Calculated properties

Compound  System  Functional  Remark  Result
Rh(acac)(CO)* dissociation on Rh(100) (forming Rh(CO)* + acac*)  acac: acetylacetonate  optB88-vdW//rev-vdW-DF2  this method puts whole depositions too far uphill  energy of reaction with all species adsorbed separately 0.40 eV
surface reaction Ir(C$_2$H$_4$)$_2$_ads → Ir(C$_2$H$_4$)_ads + C$_2$H$_4$_ads over Ir(100)  -  r2SCAN+rVV10//rev-vdW-DF2  this method puts whole depositions too far uphill; a bond is so stretched that an adsorbate may be little more than its pieces  energy of reaction with all species adsorbed separately -0.20 eV
splitting of CH$_2$C(CH$_2$)N* into CH$_2$CN* and CH$_2$* on the NiAl(100) surface with aluminum as the outermost layer  -  RPBE//rev-vdW-DF2  not checked against measurements  energy of reaction with all species adsorbed separately 0.55 eV
Si0.5Ge0.5(100)-(2×1), with one F on each dimer atom  etch step (*GeF)(*Si)2SiF + F(g) → (*GeF)(*Si)SiF2 + *Si• (F• breaking the Si-Si back bond), at a site where one Si atom starts bonded to F at 1.59, Si at 2.35, Si at 2.36, Ge at 2.47 Å, 1.22 nm² cell  rev-vdW-DF2//r2SCAN+rVV10  not checked against measurements; its electronic state is in doubt; one random arrangement of the alloy  ΔE from the separated reactants to the product -3.79 eV; ΔE$_{rxn}$ (separated reactants → product, most favourable site found) -3.90 eV
reaction NiCp2* + H* → Ni(Cp)* + CpH* on Al-terminated Ni2Al3(10-11)  -  rev-vdW-DF2  this method puts whole depositions too far uphill  energy of reaction with all species adsorbed separately -3.02 eV
the reaction Ti(N(CH3)2)4* → Ti(CH3NCH2)(N(CH3)2)3* + H* on Si/Ti-terminated C54-TiSi2(131) (axes a < b < c)  -  optB88-vdW//rev-vdW-DF2  this method puts whole depositions too far uphill  energy of reaction with all species adsorbed separately -0.29 eV
reaction HCl* → Cl* + H* on Ni-terminated δ-Ni2Si(100) (axes b < a < c) precovered with 5.7 Cl per nm²  surface cell area 1.05 nm²  r2SCAN+rVV10//rev-vdW-DF2  not checked against measurements; an adsorbed state may be short-lived  energy of reaction with all species adsorbed separately -0.60 eV
borophosphosilicate glass with three B and two P to 14 Si (modelled as Si28B6P4O75)  reaction B-O + H2S → B-SH + H-O of one molecule with one B-O bond, at one 1.36 Å bond picked for a low product, with the attacked B bonded to 3 O, and the leaving O to 1 B and 1 Si at an angle of 149° to the bond  PBE0-D3(BJ) on r2SCAN+rVV10 geometries  the same calculation in r2SCAN+rVV10 missed its lab check on reaction energies; the glass is a bond-switching model; other bonds change too  reaction energy relative to the gas-phase molecule and the pristine glass (negative = exothermic) -0.13 eV
HCOOH* dissociation to CHOH* and O* on Ru(0001) with 1.9 preadsorbed methylcyclopentadienyl groups per nm²  surface cell area 1.59 nm²  optB88-vdW//rev-vdW-DF2  not checked against measurements; an adsorbed state may be short-lived  energy of reaction with all species adsorbed separately -0.50 eV
the reaction SiH2Cl2* → SiHCl2* + H* on Si-terminated tetragonal WSi2(112) precovered with 14.5 Si per nm²  1.24 nm² cell  optB88-vdW//rev-vdW-DF2  not checked against measurements; the surface itself rearranges; the layer rearranges into a lower form than its reference; an adsorbed state may be short-lived; the search may have missed a lower arrangement of the layer  energy of reaction with all species adsorbed separately -1.33 eV
SiH$_3$CH$_3$(a) → SiH$_2$CH$_3$(a) + H(a) on Si-terminated NiSi$_2$(111) predosed to a coverage of 9.5 Cl atoms/nm²  surface cell area 1.15 nm²  RPBE//rev-vdW-DF2  not checked against measurements; the surface itself rearranges; the layer rearranges into a higher form than its reference, and a lower one may exist  energy of reaction with all species adsorbed separately 1.66 eV
α-cristobalite SiO2(101) with 4.9 single silanols per nm²  etch step (*O)3Si(OH) + HF(g) + NH3(g) → (*O)2SiF(OH) + *OH + NH3(g) (HF breaking the Si-O back bond, with NH3 as the proton's relay), 1.63 nm² cell  ωB97M-V//r2SCAN+rVV10 with a CCSD(T) cluster correction  not checked against measurements; the product is barely a minimum  reaction energy from the separated reactants to the adsorbed products, before desorption -0.50 eV
F atom transfer from adsorbed SiFI to the Si-terminated Mo$_5$Si$_3$(110) surface, leaving SiI*  -  r2SCAN+rVV10//rev-vdW-DF2  not checked against measurements  energy of reaction with all species adsorbed separately 0.30 eV
amorphous Ta$_2$O$_5$ network  reaction Ta-O + CH3OH → Ta-OCH3 + H-O of one molecule with one Ta-O bond, for cleavage of one 1.97 Å bond chosen for its low transition- and final-state energies, with attack on Ta bound to 6 O and the leaving O bridging 2 Ta at 171°  r2SCAN+rVV10  this method missed its lab check on reaction energies; a learned potential made the glass; other bonds change too; the search is unsure in glasses with a metal; the attacked bond doesn't fully break  reaction energy relative to the gas-phase molecule and the pristine glass (negative = exothermic) -0.78 eV
amorphous HfSiO$_4$ network  reaction Hf-O + H2S → Hf-SH + H-O of one molecule with one Hf-O bond, representative scissile bond of 2.02 Å, attacked Hf center 6-fold coordinated by O, departing O 3-fold by Hf, angled 113° and 147° from that bond  r2SCAN+rVV10  this method missed its lab check on reaction energies; a learned potential made the glass; other bonds change too; the search is unsure in glasses with a metal; the attacked bond doesn't fully break; includes a lasting rearrangement of the glass  reaction energy relative to the gas-phase molecule and the pristine glass (negative = exothermic) 0.64 eV
amorphous Si$_2$N$_2$O with 1.7 × 10¹⁴ NH$_2$/cm², 3.4 × 10¹⁴ OH/cm² and 3.4 × 10¹⁴ NH/cm²  etch step (*N)(*O)2SiF + HF(g) → (*N)(*O)SiF2 + *OH (HF breaking the Si-O back bond, with a neighbouring group of the surface as the proton's relay), bond cleavage at the Si initially bound to F (1.59 Å), O (1.62 Å), O (1.62 Å) and N (1.70 Å), the broken bond being 1.62 Å long, 1.18 nm² cell  rev-vdW-DF2//r2SCAN+rVV10  not checked against measurements; its edge-sharing tetrahedra may be unusually reactive; one patch of a glass that a learned potential made; one site of one small amorphous model; the surface is metastable, as it has a lower form  reaction energy ΔE$_r$ (product relative to isolated reactants) -0.34 eV